Calculated properties

VSnPtSe6 [No. 156], +2% biaxial strain in the (0001) plane, other dimensions held by rev-vdW-DF2 => average nearest-neighbor distance 2.616 Å, shortest Pt–X distance (X in the first shell) 2.540 Å, maximum distance from Pt to its first-shell neighbors 2.544 Å
Rb2Cr2Al2O7 [P-3m1] by PBE+U => a-axis length 5.894 Å, c 9.079 Å